LiBaGaP$_2$(100) surface (C2/m, monoclinic), 16.2 Å slab
functional: hybrid DFT (HSE06)
EA: 2.51 eV

TaRh6Pt5 (Cmmm), (010) surface, 11.6 Å film
functional: DFT-PBEsol
surface energy per unit area: 2.38 J m⁻²

In2BiSb (P4mm)
functional: DFT-PBEsol
electronic density of states near the Fermi level (within about 0.4 eV): 0.336 states/eV per atom
energy relative to the composition-weighted average of InBi and InSb in their P4/nmm forms: 1.556 meV atom⁻¹

SrMnP (P4/nmm, tetragonal), neutral O interstitial, 24-atom host supercell, chemical potentials taken from the elemental phases
functional: DFT-PBEsol
E$_f$: -4.36 eV

SrMgAgAl$_2$(010) surface (Imm2, orthorhombic), 4.5 Å slab
functional: HSE12s
E$_{vac}$ − E$_F$: 2.99 eV

IrIn$_2$O$_6$(001) surface (P4$_2$/mnm, tetragonal), 4.9 Å slab
functional: DFT (r2SCAN)
net magnetic moment μ: 0.32 μ_B/atom

MgV$_2$O$_2$F$_6$ (C2, monoclinic), neutral interstitial F, 33-atom host supercell, chemical potentials taken from the elemental phases
functional: SOGGA
remark: doubtful: it includes the strain energy of another functional's geometry
E$_f$: -2.98 eV

In3GaAl2P3Sb2As (R3)
functional: DFT-PBEsol
volume per atom: 25.9 Å^3/atom

Ti2InGa (P4/mmm), (110) surface, 6.1 Å film
functional: DFT-PBEsol
surface energy per unit area: 1.58 J m⁻²

Y2PtTe (R3m), (11-20) surface, 10.3 Å film
functional: r²SCAN+SOC
remark: doubtful: it includes the strain energy of another functional's geometry
surface energy per unit area: 1.07 J m⁻²

Pb$_3$CdSnS$_5$ (R3m, rhombohedral)
functional: DFT-PBEsol
remark: doubtful: the gap is so narrow that the bands may be inverted
hole effective mass m$_h$* harmonically averaged over directions: 0.207 mₑ

TaNb$_3$Co$_4$P$_4$ (Pm, monoclinic)
functional: SevenNet-l3i5 (machine-learned potential)
G$_H$: 81.75 GPa
isotropic Young's modulus in the Voigt–Reuss–Hill (VRH) scheme: 219.8 GPa
largest normal-mode wavenumber at the simulation cell's Brillouin-zone center: 379.6 1/cm
energy relative to the composition-weighted average of TaCoP and NbCoP in their Pnma forms: -1.204 meV atom⁻¹
polycrystalline Poisson's ratio ν (Hill average): 0.344
isotropic aggregate V$_P$: 6.247 km s⁻¹

CdSiP2 (I-42d), Cr substituting for Cd, 1 in 10
functional: r²SCAN+rVV10
substitution energy: 0.41 eV

Y$_2$PtSi (Amm2, orthorhombic)
functional: PET-OMAD-S (machine-learned potential)
lowest Γ-point phonon frequency excluding acoustic modes (imaginary reported as negative): 104.2 1/cm

As$_2$Te$_3$, neutral As antisite on the Te site (6-fold site) in a sheet, 35-atom supercell
functional: revTPSS
E$_{vac}$ − E$_F$: 4.95 eV

MnNi$_2$Ga$_3$(110) surface (P4/mmm, tetragonal), 5.8 Å slab
functional: DFT-PBEsol
net magnetic moment μ: 0.53 μ_B/atom